First-principles data

At the r2SCAN level, intermetallic ErMo₃ (P2₁/c, No. 14) (remark: 4f moments left out) shows a net moment of 0.00 μB per atom.
According to r²SCAN+U, CaLaMo2O7 (C2/c) has a net moment of 0.27 μB per atom.
At the r²SCANh level, KSr2Ni2O6 (C2/c) shows a net moment of 0.00 μB per atom.
According to r2SCAN, NaCrP2S6 (P21/c) has a net moment of 0.00 μB per atom.
According to r²SCAN+rVV10, orthorhombic bismuth sulfide has a net moment of 0.00 μB per atom.
According to r2SCAN, Ta19Ir18Cu3 (P4/mmm) has a net moment of 0.00 μB per atom.
At the r2SCAN level, intermetallic VCu₂Zn (P4/nmm, No. 129) shows a net moment of 0.00 μB per atom.
At the PBEsol level, CrTiNb₈O₇ (chromium titanium niobium oxide) (P4/mmm, No. 123) shows a net moment of 0.00 μB per atom.
At the r²SCAN+rVV10 level, In₂GeSe₂ (P3̄m1, No. 164) shows a net moment of 0.00 μB per atom.
According to r2SCAN, AlGe4 (P-1) has a net moment of 0.00 μB per atom.
At the optB86b-vdW level, W₃As₄Se₁₂ (P31m, No. 157) shows a net moment of 0.00 μB per atom.
At the r²SCAN+rVV10 level, InAsSe₃ (R3̄, No. 148) shows a net moment of 0.00 μB per atom.